DFT results

We ran r²SCAN on substitutional Se on the As site in zinc-blende aluminium arsenide (space group F-43m) (sublattice concentration 1/16) (remark: doubtful) and found that its total magnetization of the cell is 0.092 Bohr magnetons and its highest spin moment of any atom is 0.001 Bohr magnetons.
When eta-MgZn<sub>2</sub> is calculated with PW91, the near-Fermi-level density of states (DOS, window half-width ≈ 0.4 eV) is 0.237 states/eV per atom.
When LaSiGeNbO<sub>8</sub> (space group I-4m2) is calculated with r²SCAN (remark: doubtful), the reciprocal of the direction-averaged inverse hole effective mass is 1.133 m0.
We ran rev-vdW-DF2 on a free-standing 2D crystal of ordered W<sub>0.5</sub>Mo<sub>0.5</sub>O<sub>3</sub> (space group Pmc2<sub>1</sub>) (2 layers thick) and found that its reciprocal of the direction-averaged inverse hole effective mass is 1.208 m0.
When a free-standing 2D crystal of GdYBr<sub>6</sub> (space group C2) (1-layer) is calculated with PBE+D3(BJ), the mean nearest-neighbour distance is 2.804 angstrom, the out-of-plane distance between the outermost atoms is 3.220 angstrom and the a is 7.125 angstrom.
We ran LDA on substitutional Ga on the Si site in Mg<sub>2</sub>SnSiO<sub>6</sub> (space group R3) (sublattice concentration 1/4) (remark: doubtful: it includes the strain energy of another functional's geometry) and found that its substitution energy is 4.98 eV.
When the (11-20) SrCaSTe surface (space group R3m) (8.8-Å-thick slab) is calculated with PBE, the E<sub>surf</sub> is 0.60 J m-2.
When the (11-20) surface of InGaSb2 (space group P3m1) (4.5 Å film) is calculated with PBE, the E<sub>surf</sub> is 0.28 J m-2.